First-principles data

Within r²SCAN+rVV10, a free-standing Hf0.5Zr0.5O2 slab (parent phase: polar orthorhombic Pca21, orientation: (101), cation layers: 8) (polar axis c, Hf and Zr in alternate planes, with 1 × (3 O replaced by 2 N) on each face per 37 Å² cell, faces named by its polarization as cut) (remark: not checked against measurements; the film left that phase as it relaxed, and what it became depends on the search) is found to have a change from the bulk in the spacing between cation layers 7 and 8 (counted from the polarization's positive face) of -18.6 %.
Within r²SCAN+rVV10, a free-standing HfO2 slab (parent phase: polar orthorhombic Pca21, orientation: (111), cation layers: 10) (polar along c, each face carrying 4 H2O per 45 Å² cell, with 1 H⁺ fewer on the positive face and 1 more on the negative face) (remark: not checked against measurements) is found to have a change from the bulk in the spacing between cation layers 7 and 8 (counted from the polarization's positive face) of 0.0 %, a change from the bulk in the spacing between cation layers 8 and 9 (counted from the polarization's positive face) of 0.0 % and a change from the bulk in the spacing between cation layers 9 and 10 (counted from the polarization's positive face) of -0.3 %.